{"formula": "rhombohedral alumina (0001)/1L-MoS2 interface", "xc": "r²SCAN+rVV10", "remark": "this method missed its lab check", "static permittivity of the film's bulk crystal along the normal": 11.2, "electronic permittivity of the film's bulk crystal along the normal": 3.08}
{"formula": "yttrium scandate (100)/rhodium (110) interface", "xc": "r²SCAN+rVV10", "remark": "this method missed its lab check", "static permittivity of the film's bulk crystal along the normal": 20.6, "electronic permittivity of the film's bulk crystal along the normal": 4.44}
{"formula": "magnesium oxide (100)/tungsten mononitride (10-10) interface", "xc": "r²SCAN+rVV10", "remark": "this method missed its lab check", "static permittivity of the film's bulk crystal along the normal": 9.38, "electronic permittivity of the film's bulk crystal along the normal": 3.01}
{"formula": "beryllium oxide (11-20)/tungsten carbide (10-10) interface", "xc": "r²SCAN+rVV10", "remark": "this method missed its lab check", "static permittivity of the film's bulk crystal along the normal": 6.71, "electronic permittivity of the film's bulk crystal along the normal": 2.95}
{"formula": "lanthanum oxyorthosilicate (010)/platinum (111) interface, which rearranged", "xc": "r²SCAN+rVV10", "remark": "this method missed its lab check", "static permittivity of the film's bulk crystal along the normal": 14.5, "electronic permittivity of the film's bulk crystal along the normal": 3.65}
{"formula": "calcium fluoride (111)/nickel (111) interface", "xc": "r²SCAN+rVV10", "remark": "this method missed its lab check", "static permittivity of the film's bulk crystal along the normal": 7.05, "electronic permittivity of the film's bulk crystal along the normal": 2.20}
{"formula": "titanium dioxide (112) (I41/amd)/platinum (100) interface", "xc": "r²SCAN+rVV10", "remark": "this method missed its lab check", "static permittivity of the film's bulk crystal along the normal": 50.9, "electronic permittivity of the film's bulk crystal along the normal": 6.07}
{"formula": "hexagonal boron nitride (0001)/tungsten disilicide (110) interface", "xc": "r²SCAN+rVV10", "remark": "this method missed its lab check", "static permittivity of the film's bulk crystal along the normal": 3.34, "electronic permittivity of the film's bulk crystal along the normal": 2.77}
{"formula": "silica (001) (P41212)/zirconium nitride (100) interface", "xc": "r²SCAN+rVV10", "remark": "this method missed its lab check", "static permittivity of the film's bulk crystal along the normal": 3.85, "electronic permittivity of the film's bulk crystal along the normal": 2.24}
{"formula": "hafnium silicate (101)/hexagonal cobalt (0001) interface", "xc": "r²SCAN+rVV10", "remark": "this method missed its lab check", "static permittivity of the film's bulk crystal along the normal": 11.4, "electronic permittivity of the film's bulk crystal along the normal": 3.77}
{"formula": "tetragonal hafnium oxide (101)/1L-HfS2 interface", "xc": "r²SCAN+rVV10", "remark": "this method missed its lab check", "static permittivity of the film's bulk crystal along the normal": 66.3, "electronic permittivity of the film's bulk crystal along the normal": 4.78}
{"formula": "barium fluoride (110)/iridium oxide (100) interface", "xc": "r²SCAN+rVV10", "remark": "this method missed its lab check", "static permittivity of the film's bulk crystal along the normal": 7.33, "electronic permittivity of the film's bulk crystal along the normal": 2.30}
{"formula": "yttrium orthoaluminate (001)/nickel disilicide (110) interface", "xc": "r²SCAN+rVV10", "remark": "this method missed its lab check", "static permittivity of the film's bulk crystal along the normal": 17.1, "electronic permittivity of the film's bulk crystal along the normal": 3.94}
{"formula": "Pm-3m LaAlO3(110), distorted by relaxation, on P42/mnm IrO2(100)", "xc": "r²SCAN+rVV10", "remark": "this method missed its lab check", "static permittivity of the film's bulk crystal along the normal": 29.5, "electronic permittivity of the film's bulk crystal along the normal": 4.48}
{"formula": "Pnma LaScO3(001) on Pm-3m RuAl(110)", "xc": "r²SCAN+rVV10", "remark": "this method missed its lab check", "static permittivity of the film's bulk crystal along the normal": 29.9, "electronic permittivity of the film's bulk crystal along the normal": 4.74}
{"formula": "P21 HfZrO4(001) on Fm-3m TaN(100)", "xc": "r²SCAN+rVV10", "remark": "this method missed its lab check", "static permittivity of the film's bulk crystal along the normal": 19.9, "electronic permittivity of the film's bulk crystal along the normal": 4.82}
{"formula": "monoclinic hafnium oxide (11-1)/zirconium nitride (100) interface", "xc": "r²SCAN+rVV10", "remark": "this method missed its lab check", "static permittivity of the film's bulk crystal along the normal": 16.7, "electronic permittivity of the film's bulk crystal along the normal": 4.52}
{"formula": "trigonal silica (10-10)/tetragonal molybdenum dioxide (100) interface", "xc": "r²SCAN+rVV10", "remark": "this method missed its lab check", "static permittivity of the film's bulk crystal along the normal": 4.51, "electronic permittivity of the film's bulk crystal along the normal": 2.43}
{"formula": "barium zirconate (100)/ruthenium aluminide (100) interface", "xc": "r²SCAN+rVV10", "remark": "this method missed its lab check", "static permittivity of the film's bulk crystal along the normal": 50.1, "electronic permittivity of the film's bulk crystal along the normal": 4.51}
{"formula": "lanthanum oxychloride (001)/1L-InSe interface", "xc": "r²SCAN+rVV10", "remark": "this method missed its lab check", "static permittivity of the film's bulk crystal along the normal": 10.5, "electronic permittivity of the film's bulk crystal along the normal": 3.95}
{"formula": "Cmc21 Si2N2O(100) on Fm-3m Al(111)", "xc": "r²SCAN+rVV10", "remark": "this method missed its lab check", "static permittivity of the film's bulk crystal along the normal": 5.38, "electronic permittivity of the film's bulk crystal along the normal": 3.03}
{"formula": "magnesium oxide (100)/hafnium nitride (100) interface", "xc": "r²SCAN+rVV10", "remark": "this method missed its lab check", "static permittivity of the film's bulk crystal along the normal": 9.38, "electronic permittivity of the film's bulk crystal along the normal": 3.01}
{"formula": "cubic carbon (111)/nickel disilicide (111) interface", "xc": "r²SCAN+rVV10", "remark": "this method missed its lab check", "static permittivity of the film's bulk crystal along the normal": 5.79, "electronic permittivity of the film's bulk crystal along the normal": 5.79}
{"formula": "zinc gallate (110)/tantalum (110) interface", "xc": "r²SCAN+rVV10", "remark": "this method missed its lab check", "static permittivity of the film's bulk crystal along the normal": 10.5, "electronic permittivity of the film's bulk crystal along the normal": 3.87}